DFT results

When FeRhAs (Pnma, orthorhombic) is calculated with r2SCAN, the density ρ is 9.42 g cm⁻³, the cohesive energy of the solid is 4.53 eV/atom and the DOS at E_F is 0.285 per eV per atom.